NaSrGeRuO6 (space group P4/nmm) was studied in HSE06, where its calculated minimum direct energy gap equals 2.01 eV.
Within r2SCAN, Ag$_{2}$OF (space group Cmme, #67) (remark: the magnetic order is undecided) is found to have a highest magnetic moment on any atom of 0.17 μ_B, a μ$_{0M}$ of 0.00 T, an unsigned degree of spin polarisation at E$_{F}$ of 0.00 % and a min(E$_{non}$-FM) − E$_{FM}$ of -3 meV per magnetic atom.
Al$_{2}$Ge$_{3}$N$_{4}$ (space group Cmc2$_{1}$, #36) was studied in r2SCAN, where its formation energy per atom equals -0.7 eV/atom.
Cu3Te4Cl4 (space group Cmce) was studied in optB86b-vdW, where its magnetic moment equals 0.0 μ_B/atom.
Within r2SCAN, WN2 (space group P-6m2) is found to have a shear modulus of 240 GPa and a Young's modulus of 592 GPa.
Ga$_{4}$O$_{2}$(C$_{3}$N$_{6}$)(CN$_{2}$) (space group Cc, #9) was studied in r2SCAN+rVV10, where its magnetic moment equals 0.0 μ_B/atom.
Co$_{4}$AgZn$_{5}$ (space group P4/mmm, #123) was studied in PBEsol (remark: the magnetic order is undecided), where its magnetic moment equals 0.2 μ_B/atom.
Sb$_{2}$TeS$_{2}$O$_{14}$ (space group C2/m, #12) was studied in r2SCAN+rVV10, where its formation energy per atom equals -1.3 eV/atom.
Within r2SCAN, Ni$_{2}$Si$_{3}$P (space group Pn$\bar{3}$m, #224) is found to have a magnetic moment of 0.0 μ_B/atom.
Within r2SCAN, Ir4GaAl2 (space group I4/mmm) is found to have a mass per unit volume of 15.44 g/cm³, a formation energy with respect to competing phases of 81 meV per atom, a cohesive energy of 6.14 eV/atom and an electronic density of states at the Fermi level N(E$_{F}$) of 0.32 per eV per atom.
Within r2SCAN+rVV10, LaBiSbO$_{6}$ (space group P2$_{1}$/c, #14) is found to have a V/N of 15 Å³ per atom.
Within r2SCAN, Co$_{3}$ZnGa$_{3}$ (space group Pmm2, #25) is found to have a magnetic moment of 0.0 μ_B/atom.